{"compound": "CdTa2O6", "space_group": "C2/m", "method": "r²SCAN", "Ta–neighbour distance averaged over the 6 closest atoms [Å]": 2.019}
{"compound": "HfTa2WC4", "space_group": "Cm", "method": "r²SCAN", "Ta–neighbour distance averaged over the 6 closest atoms [Å]": 2.230}